First-principles data

crystal & case & functional & remark & activation barrier [eV] & reverse barrier (from the adsorbed products) [eV] & overall barrier (largest rise from any state to a later one, desorption included) [eV] \\
\hline
amorphous SiO2 with 4.1 OH/nm² & reaction O-H* + O-Mg(C5H5)* → (O)2Mg* + CpH (later ligand exchange; following O-H* + MgCp2 → O-Mg(C5H5)* + CpH; the grafted Mg is bonded to one O and one OH of the surface), 1.45 nm² slab cell & HSE06-D3(BJ)//r2SCAN+rVV10 & r2SCAN+rVV10 missed its lab check on barriers; one patch of a glass that a learned potential made & 0.69 & 0.46 & 1.58 \\